Simulation summary

- MgSc₂S₄ [R3̄m]: PET-OMat-S+D3(BJ) (machine-learned potential) bulk modulus 35 GPa
- CuVF₆ [R3̄]: r²SCAN bulk modulus 36 GPa
- SnSe₂ [R3̄m]: vdW-DF2 bulk modulus 23 GPa
- ZrPt3Ge2Si2 [Pm]: MACE-MPA-0 (machine-learned potential) bulk modulus 125 GPa
- La2Ru3CoGa4 [P-4m2]: GGA-PBEsol bulk modulus 117 GPa
- AsS₃F [Pc]: PET-MAD-S 1.6+D3(BJ) (machine-learned potential) bulk modulus 10 GPa
- YCo2P2 [I4/mmm]: r²SCAN bulk modulus 154 GPa
- Co₃Pd₅ [P4/mmm]: r²SCAN bulk modulus 179 GPa